{"formula": "Nb11Mo", "sg": "C2/m", "case": "neutral Nb vacancy (site 5 of 5), 36-atom cell", "xc": "HSE03", "D(E) averaged from about 0.4 eV below to about 0.4 eV above EF [states/eV per atom]": 1.127}
{"formula": "trigonal HfSTe", "sg": "#164", "case": "substitutional Bi on the Te site (Bi_Te), 1 out of 8", "xc": "HSE06+D3(BJ)", "D(E) averaged from about 0.4 eV below to about 0.4 eV above EF [states/eV per atom]": 0.242}